Simulation summary

1. Mg$_{2}$AuInSe$_{4}$ in I-42m, #121: r2SCAN+rVV10 bandgap pressure coefficient α$_{P}$ 53.6 meV/GPa, calculated band gap volume deformation potential -2.97 eV, calculated V(∂E$_{g}$^dir/∂V) -2.97 eV, bulk modulus 55.4 GPa
2. KNa2Hg4 in I4/mmm: r²SCAN worst-axis resistivity scaling figure of merit ρ$_{0}$ × λ 31.6 ×10⁻¹⁶ Ω m²